First-principles data

r²SCAN+U predicts that Ca$_{2}$FeO$_{4}$ (I4/mmm) has a highest magnetic moment on any atom of 3.41 Bohr magnetons, a volume magnetization μ$_{0M}$ of 0.56 T, an absolute DOS spin polarization at E$_{F}$ of 100 % and an energy of the lowest non-ferromagnetic order relative to the ferromagnetic state of 4.5 meV per magnetic atom.

r2SCAN predicts that CrWO$_{4}$ (C2/m) has a highest magnetic moment on any atom of 2.34 Bohr magnetons, a volume magnetization μ$_{0M}$ of 0.00 T and an energy of the lowest non-ferromagnetic order relative to the ferromagnetic state of -38 meV per magnetic atom.

r2SCAN gives CaSeO$_{3}$ (P4$_{1}$) a magnetic moment per atom of 0.00 μ_B/atom.

PBEsol+DMFT at 600 K with a fixed double counting predicts that TiFeAs (P4/nmm) (double counting: fixed, kelvin: 600) has a minimum of the magnetic-ion character at the VBM and at the CBM (DMFT, 0 if gapless or if the gap is set by a wide band) of 0.0 %.

r²SCAN+U predicts that NaV$_{2}$F$_{5}$ (Imm2) has a theoretical density of 3.64 g/cm³ and an E$_{compound}$ − E$_{competing}$ phases of 48 meV per atom.

r2SCAN gives LiLaSnP$_{2}$ (P2$_{1}$/m) a volume of 22.9 Å^3/atom.

HSE06 predicts that Mg$_{2}$ZrBr$_{6}$ (P2$_{1}$/m) has a calculated bandgap energy of 0.99 eV.

r2SCAN predicts that LaRh$_{2}$As$_{2}$ (P4/nmm) (spin-unpolarized) has a theoretical density of 8.83 g/cm³, a cohesive energy E$_{c}$ of 5.17 eV/atom and a density of states at the Fermi energy of 0.62 per eV per atom.

r²SCAN+U+rVV10 gives K$_{2}$CrCl$_{4}$ (P2$_{1}$/c) a volume of 26.9 Å^3/atom.

r²SCAN+U gives CoTiF8 (Cm) a highest magnetic moment on any atom of 3.24 Bohr magnetons, a volume magnetization μ$_{0M}$ of 0.00 T and an energy of the lowest non-ferromagnetic order relative to the ferromagnetic state of -137 meV per magnetic atom.

r2SCAN predicts that W$_{8}$Os$_{2}$C$_{9}$ (R$\bar{3}$m) has a calculated bandgap energy of 0.00 eV.

r2SCAN gives BaPbBeO4 (Pnma) a calculated smallest valence-to-conduction band separation at the same k-point of 1.88 eV.

r2SCAN gives RbCrO$_{3}$F (Cc) a theoretical density of 3.19 g/cm³, an E$_{compound}$ − E$_{competing}$ phases of -3 meV per atom and a cohesive energy E$_{c}$ of 4.47 eV/atom.

r²SCAN+U gives CoVCl$_{6}$ (C2) a highest magnetic moment on any atom of 2.65 Bohr magnetons, a volume magnetization μ$_{0M}$ of 0.00 T and an energy of the lowest non-ferromagnetic order relative to the ferromagnetic state of -2 meV per magnetic atom.

r2SCAN predicts that Sr$_{3}$Mn$_{2}$As$_{3}$H (P$\bar{6}$2m) has a theoretical density of 4.40 g/cm³, an E$_{compound}$ − E$_{competing}$ phases of 138 meV per atom and a cohesive energy E$_{c}$ of 3.42 eV/atom.

PBE predicts that pyrite-type IrO$_{2}$ has a magnetic moment per atom of 0.00 μ_B/atom.

r2SCAN predicts that cubic perovskite LiEuH$_{3}$ has a theoretical density of 5.22 g/cm³, a cohesive energy E$_{c}$ of 2.76 eV/atom and a density of states at the Fermi energy of 0.04 per eV per atom.

PBE gives TlEuI$_{3}$ (Cmcm) a volume of 44.1 Å^3/atom.

PBE predicts that LaCuZnAs$_{2}$ (P3m1) has a formation energy of -0.72 eV/atom.

PBEsol+U+V (U and V by linear response) predicts that LiCoVO$_{4}$ (Imma) (element: Co) has a largest atomic magnetic moment from PBEsol+U+V of 2.61 Bohr magnetons.

HSE06 gives NaPbI$_{3}$ (R3c) a calculated bandgap energy of 2.92 eV.

r2SCAN gives Li$_{2}$CaCd$_{4}$P$_{4}$ (R$\bar{3}$m) a formation energy of -0.62 eV/atom.

r²SCAN+rVV10 gives KYSiSe4 (P212121) a formation energy of -1.42 eV/atom.

r²SCAN+rVV10 predicts that AgAuTe (Pc) has a shear elastic modulus of 12.6 GPa and an elastic modulus of 33.7 GPa.